DFT results

At the HSE06 ΔSCF on r²SCAN geometries level, a Ga atom (with a share of the trapped electrons; neighbours O at 1.86, 1.91 and 1.96 Å; nearest metal Ga at 2.42 Å; 1.7 Å from the defect) at an O vacancy (charge 0; the missing O was bonded to 3 Ga; nearest metals Ga at 1.7 Å, Ga at 2.2 Å, Ga at 2.2 Å, Ga at 3.4 Å and Ga at 3.5 Å) in amorphous InGaO_x (In/Ga = 1/5) (remark: not checked against measurements; a learned potential made the glass; includes a lasting rearrangement of the glass) shows a Ga 2p core-level shift (CLS) from the mean Ga binding energy in the pristine film of -0.27 eV.
At the r²SCAN level, a fluorine interstitial (F_i) in HfB2 (P6/mmm) (lowest-energy site, F coordinated by 3 Hf and 8 B) shows a Bader charge on F of -0.84 e and a F Bader volume of 6.8 Å^3.
According to LAK on r²SCAN geometries, a Ga atom (bonded to 5 O; 3.49 Å from the defect) at interstitial H (charge -1; as a hydroxyl; nearest metals In at 2.6 Å, In at 2.8 Å, In at 2.8 Å, In at 2.8 Å and Ga at 2.8 Å) in amorphous In-Ga oxide (In:Ga = 2:1) (remark: such values missed their lab check; a learned potential made the glass; metals trap two of the electrons, and in HSE06 such forms are almost never as stable as charge +1; includes a lasting rearrangement of the glass) has a quadrupole interaction constant C_Q of the ⁷¹Ga nucleus of -22.5 MHz.
At the DD-r²SCAN + one-dimensional multiphonon theory with HSE06 coupling level, nitrogen on the oxygen site (N_O) in rhombohedral LaAlO3 (R-3c) (net spin moment: 1 μB for charge +2, 2 μB for charge +1, metastable defect configuration for charge +1) (remark: one charge is never the lowest (negative U); from an extrapolated curve; near or past the s-wave limit, so it only shows fast capture; such values missed their lab check badly, and real capture can be far faster) shows an electron capture cross section by direct multiphonon emission at 300 K for the defect in charge state +2 of 7.7e-13 cm².
According to RPBE//rev-vdW-DF2, SiHI2 adsorbed on Ru/Si-terminated CsCl-type RuSi(110) precovered with 12.3 F per nm² (0.97 nm² cell) (remark: the same calculation in rev-vdW-DF2 missed its lab check on clean surfaces; the surface itself rearranges; the layer rearranges into a lower form than its reference; the layer has a lower arrangement that the search missed; may include a further rebuilding of the surface) has a formation energy (gas-phase references: HI, SiH4, H2) of -0.72 eV.
At the HSE level, rhodium on the hafnium site (Rh_Hf) in HfZrO4 (Pc) (polar orthorhombic phase, Hf and Zr in alternate (001) planes, charge 0, spin 1/2, about C1 symmetry, nucleus: Rh with 6 O at 1.94 to 2.09 Å, part of the defect and with the most spin) (remark: transition-metal guests' couplings missed their lab check; the orbital term is left out, and may be large) shows an isotropic ¹⁰³Rh hyperfine coupling a of 42.4 MHz and an anisotropic ¹⁰³Rh hyperfine constant b (A∥ = a + 2b) of 23.6 MHz.
According to HSE, Ca on Y's site next to F on O's site in cubic Y2O3 (Ia-3) (charge +1, spin 1/2, on the Y site with 6 O at a mean 2.28 Å, about C1 symmetry, nucleus: O with 4 Y at 2.24 to 2.34 Å, 2.84 Å from the atom with the most spin) (remark: the sign means little, as η is near 1) has an electric quadrupole interaction constant eQV_zz/h of O-17 of -1.05 MHz and an asymmetry parameter of the electric-field-gradient (EFG) tensor of 0.98.
At the r²SCAN+rVV10 level, Ir(111) + 0.25 ML O (fcc hollow, 2×2) + 3.9 F/nm² (A = 1.02 nm² per surface cell) (remark: this method missed its lab check on level shifts) shows a φ of 7.16 eV and a work function change upon surface modification of 1.39 eV.
According to r²SCAN+rVV10, P21/c-phase ZrO2 with 3.12% of cation sites La, 3.12% of cation sites Sc and 1.56% of O sites vacant to compensate charge (fully relaxed, single Zr30LaScO63 SQS) has a mean static dielectric constant at fixed strain of 20.1, a lowest principal clamped static permittivity ε^S of 16.8, an intermediate principal static dielectric constant (strain-clamped) of 21.2 and a highest principal component of the static clamped-strain permittivity of 22.3.
According to r²SCAN on HSE06 geometries, aluminum on the zirconium site next to yttrium on the zirconium site (Al_Zr–Y_Zr) in baddeleyite (ZrO2) (charge -1, spin 1/2, about C1 symmetry, nucleus: Zr with 7 O at 2.08 to 2.22 Å, 3.2 Å from the atom with the most spin) (remark: this charge is never the stable one; the isotropic part is numerically unsure by about 3 MHz; the isotropic part lacks core polarization; in a test radical the isotropic part was over 25% off the all-electron value) has an isotropic ⁹¹Zr HFCC of 5.02 MHz.
According to RPBE, a single Fe adatom at an A step (with a square microfacet) of Os(0001) has an adatom energy at the step bottom relative to the terrace of -0.998 eV.
At the r²SCAN level, an O atom (bonded to 3 Ga; 3.07 Å from the defect) at interstitial H (charge +1; as a hydroxyl; nearest metals Ga at 2.4 Å, Ga at 2.4 Å, Ga at 2.6 Å, Ga at 2.9 Å and Ga at 2.9 Å) in amorphous GaZnO_x (Ga/Zn = 2/1) (remark: not checked against measurements; a learned potential made the glass; includes a lasting rearrangement of the glass; without the cell's charged background, about 0.2 eV higher per unit of positive charge; with the core hole its sign may differ) shows an initial-state chemical shift of the O 1s binding energy from its mean in the defect-free film of 0.60 eV and an initial-state contribution to the O 1s binding energy shift, referenced to the same atom with no defect present of -0.07 eV.